Simulation summary

| compound | symmetry | system | method | remark | result |
|---|---|---|---|---|---|
| Sc3As2 | R-3m, rhombohedral | - | GGA-PBEsol | - | formation energy -0.89 eV atom⁻¹ |
| Y2InSe | R-3m, rhombohedral | - | GGA-PBEsol | - | electronic density of states near the Fermi level (within about 0.2 eV) 0.490 states/eV per atom; ⟨vF⟩ 4.724 10⁵ m/s; isotropic shear modulus μ (Hill approximation) 32.40 GPa; modulus of elasticity (Hill average) 84.04 GPa; c11 111.0 GPa; c12 31.04 GPa |
| W2Co3Al | Cmmm, orthorhombic | - | EAM (force field) | without LO-TO splitting | highest Γ-point phonon frequency 312 cm⁻¹ |
| spinel CdIn2O4 | Fd-3m, cubic | - | evGW0@PBEsol | - | theoretical bandgap 2.12 eV |
| YLi5F8 | I-4m2, tetragonal | with the lattice vectors of LaLi5F8 | HSE06 hybrid DFT | without LO-TO splitting | highest Γ-point phonon frequency 501 cm⁻¹ |
| Hg3Zn2Se2Te3 | Imm2, orthorhombic | - | GGA-PBEsol | - | theoretical bandgap 0.00 eV |
| AlB2As3 | Imm2, orthorhombic | - | r2SCAN meta-GGA | - | lowest optical-branch frequency at the BZ center (negative for an imaginary mode) 118.0 cm⁻¹; isotropic average of the lattice thermal conductivity tensor at 300 K 108.2 W/mK; κl,avg (300 K, no isotope scattering) 109.6 W/mK |
| Y2Co4AlGa3 | Amm2 | on the lattice of Y2Rh4AlGa3 | HSEsol | - | electronic density of states near the Fermi level (within about 0.2 eV) 0.358 states/eV per atom |
| Ni2SiO4 | Fd-3m | -1.5% biaxial strain in the (111) plane | r2SCAN0 | doubtful | total magnetic moment per atom 0.29 μB per atom |
| KSbSe2 | R-3m, rhombohedral | - | GGA-PBEsol | - | isotropic shear modulus μ (Hill approximation) 21.48 GPa; modulus of elasticity (Hill average) 54.00 GPa; c11 70.40 GPa; c12 18.81 GPa; c13 24.06 GPa |
| orthorhombic WSnO4 | - | ε_biax = +2.25% in the (100) plane, all other strains zero | r2SCAN meta-GGA | - | strain energy 8.615 meV atom⁻¹; mean biaxial stress (tension positive) 4.246 GPa |
| Cu2CaGeSe4 | I-42m, tetragonal | - | GGA-PBEsol | - | elastic Debye temperature θD 164.9 K |
| Al3GaSiO8 | Cm | - | GGA-PBEsol | - | atomic volume 9.9 Å3/atom |
| TaW2Nb2 | I4/mmm, tetragonal | - | r2SCAN+SOC | - | theoretical bandgap 0.00 eV |
| SrCaPt2Al | Imm2 | - | GGA-PBEsol | - | formation energy -0.89 eV atom⁻¹ |
| CaMg2S3 | P-3m1, trigonal | - | AK13 | - | effective mass of electrons 0.66 m₀ |
| CsLaSTe | R3m, rhombohedral | - | vdW-DF3-opt2 | - | formation energy -1.76 eV atom⁻¹ |
| Zn3Se2Te | Imm2 | +3% biaxial strain in the (001) plane | r2SCAN meta-GGA | without LO-TO splitting | highest Γ-point phonon frequency 206 cm⁻¹ |
| FeCu3 | P4/mmm, tetragonal | - | HSE06 hybrid DFT | - | atomic volume 12.6 Å3/atom |
| Ag4IrCu | I422, tetragonal | with the lattice vectors of Mg4IrCu | HSE12s | - | theoretical bandgap 0.00 eV |
| NbCo5 | Cmmm, orthorhombic | with the lattice vectors of NbIr5 | HSE12s | - | electronic density of states near the Fermi level (within about 0.2 eV) 0.357 states/eV per atom; spin polarization near EF -7.37 %; largest local spin magnetic moment μ_spin 2.676 μB |
| Ba6PtAg | Amm2 | on the lattice of Ca6PtAg | r2SCAN meta-GGA | - | lowest optical-branch frequency at the BZ center (negative for an imaginary mode) 32.27 cm⁻¹ |
| PdAuIn4 | P4/mmm, tetragonal | - | WC | - | electronic density of states near the Fermi level (within about 0.2 eV) 0.343 states/eV per atom |
| MoRh2 | Cmcm, orthorhombic | - | MACE-MPA-0 (machine-learned potential) | - | formation energy -0.23 eV atom⁻¹ |